Calculated properties

r2SCAN gives Sr2Ni4GeSi [P-3m1] a shear modulus of elasticity of 37.5 GPa, a tensile modulus of 97.8 GPa, a Poisson ratio (ν) of 0.31, a D_calc of 5.68 g/cm^3, a bulk modulus (K) of 79.5 GPa and an A_U of 2.5.
r2SCAN predicts that Ga2Pd3NiLa2 [P3m1] has a shear modulus of elasticity of 31.5 GPa, a tensile modulus of 84.7 GPa, a Poisson ratio (ν) of 0.34, a D_calc of 8.22 g/cm^3, a bulk modulus (K) of 87.9 GPa and an A_U of 0.35.
r2SCAN predicts that V5TlS8 [Cm] has a shear modulus of elasticity of 40.7 GPa, a tensile modulus of 101 GPa, a Poisson ratio (ν) of 0.25, a D_calc of 4.63 g/cm^3, a bulk modulus (K) of 65.2 GPa and an A_U of 0.36. In the lab, V5TlS8 (C2) shows a density of 4.9 g/cm³ (measured density).
r2SCAN predicts that YPd2In [Fm-3m] has a shear modulus of elasticity of 34.1 GPa, a tensile modulus of 93.0 GPa, a Poisson ratio (ν) of 0.36, a D_calc of 8.99 g/cm^3, a bulk modulus (K) of 114 GPa and an A_U of 0.19.